Calculated properties

r2SCAN gives cubic C6 Cs2 Fe1 Mg1 N6 in Fm-3m, #225 a calculated band-gap energy of 4.62 eV. r2SCAN+rVV10 predicts that rhombohedral Ag2 Br6 Re1 in R-3, #148 has an asymptotic Curie temperature of -155 K. r2SCAN gives cubic Si3 Y4 in I-43d, #220 a n(Y 4d) per atom summed over filled states of 2.0, a mean energy of the filled yttrium 4d states measured from the Fermi level of -2.36 eV, a n(Si 3p) per atom summed over filled states of 3.2 and a mean energy of the filled silicon 3p states measured from the Fermi level of -2.06 eV. r2SCAN+rVV10 predicts that orthorhombic Po3 Sc1 U1 in Cmcm, #63 has a nearest-neighbour Sc–Po distance of 2.91 angstrom and a nearest-neighbour U–Po distance of 3.24 angstrom. r2SCAN+rVV10 gives RbLiZrTe3 in P21/m an electron DOS effective mass of 2.2 m0, a CB effective density of states at 300 K of 8.1e+19 per cm³, an energy separation to the next conduction band of 0.18 eV, a m_h* of 0.54 m0, a valence-band density-of-states effective mass of 1.6 m0 and a VB effective density of states at 300 K of 4.9e+19 per cm³. HSE06 predicts that monoclinic Bi1 O5 Pb1 V1 in C2/m, #12 has a calculated band-gap energy of 3.69 eV. r2SCAN+rVV10 gives monoclinic Cr1 Nb1 Te5 in P2_1/m, #11 a Cr 3d projected DOS at the Fermi level (states/eV per Cr atom) of 0.062, a Nb 4d projected DOS at the Fermi level (states/eV per Nb atom) of 0.34, a Te 5s projected DOS at the Fermi level (states/eV per Te atom) of 0.002 and a Te 5p projected DOS at the Fermi level (states/eV per Te atom) of 0.13. r2SCAN predicts that tetragonal C1 La2 Sc2 Si2 in I4/mmm, #139 has a R at λ = 450 nm of 38 %, a R at λ = 550 nm of 40 %, a R at λ = 633 nm of 44 % and a R at λ = 650 nm of 46 %. r2SCAN+rVV10 predicts that trigonal Bi2 Cs3 K2 Rb1 in P3m1, #156 has a formation energy relative to the convex hull of 20 meV atom⁻¹, a cohesive energy of 1.79 eV atom⁻¹, a calculated density of 4.01 g/cm³ and a SOC-corrected formation energy of -0.518 eV atom⁻¹. r2SCAN gives orthorhombic Ga1 Ru5 Sc6 in Immm, #71 a compression modulus of 140 GPa. r2SCAN+rVV10 gives rhombohedral As1 O3 Y1 in R-3, #148 a V/N of 16.7 Å^3/atom. r2SCAN gives C14 TmOs2 a compression modulus of 235 GPa.